Co5NiCu10 (Amm2, #38) | PET-OMat-S (machine-learned potential) | bulk modulus B 160 GPa
FeNbGe2 (P4/nmm) | PET-OMat-S (machine-learned potential) | ΔEf -0.25 eV per atom
UCu2P2(11-20) surface (P-3m1, #164), 3.8 Å film | PET-OMat-S (machine-learned potential) | specific surface energy 1.12 J m⁻²
Mg2HgZnTe4 (Pm, #6), I at the Te position (next to 1 Hg, 1 Mg and 2 Zn), 1 in 16 | LDA (remark: doubtful: it includes the strain energy of another functional's geometry) | ΔE_sub 0.34 eV
Cs2Rb2TeSSe4 (Cm, #8) | MS0 | mean atomic volume 38.6 Å3/atom
Sc6BSe5 (C2/m), neutral Se vacancy (site 1 of 3), 36-atom cell | PBEsol | mean density of states in a window of roughly ±0.4 eV centred on EF 0.442 states/eV per atom
Cd4Zn4Se7Te (P3m1, #156), Sb at the Se position (site 7 of 7), 14.3% Sb | r²SCAN | length of lattice vector a 4.188 Å | c lattice constant 28.48 Å | mean distance between the dopant and its 4 nearest neighbours 2.701 Å | relative change in volume per atom 2.156 %
Pd2SnTe3Se3 (Cm), neutral Pd vacancy (site 1 of 2), 27-atom cell, from the pure elements | MS-B86bl (remark: doubtful: it includes the strain energy of another functional's geometry) | E_form 1.49 eV